Computed values

- SiOF6 in Cm: r2SCAN+rVV10 mass density 2.38 g/cm^3, decomposition energy ΔEd (compound minus competing phases) 38 meV per atom, cohesive energy 3.75 eV per atom
- Ag2PbHf3S8 in P4_332, temperature: 300: Boltzmann equation in PET-MAD, on a structure that the potential relaxed and DFT didn't direction-averaged lattice thermal conductivity at room temperature from the phonon BTE with a machine-learning interatomic potential 1.20 W/mK, MLIP-BTE lattice thermal conductivity κL in the best-conducting direction at room temperature 1.20 W/mK, smallest principal value of the MLIP-based BTE lattice thermal conductivity tensor at room temperature 1.20 W/mK, κL anisotropy (max/min) at room temperature from the phonon BTE with an ML potential 1.00, mean lattice contribution to the thermal conductivity at room temperature with all elements monoisotopic (Boltzmann equation, machine-learnt potential) 1.20 W/mK, mean ratio of phonon linewidth to phonon frequency at room temperature from the Boltzmann equation with MLIP force constants 3.94 %
- Cu2In2SnS5 in P1: optB86b-vdW theoretical minimum direct band gap 0.64 eV
- Li2CaYPd2SnSb in P-4m2: r2SCAN+rVV10 theoretical band-gap energy 0.21 eV